First-principles data

At the r²SCAN level, monoclinic IrRb<sub>3</sub>F<sub>7</sub> (Cm) shows a calculated band gap with spin-orbit coupling of 0.79 eV.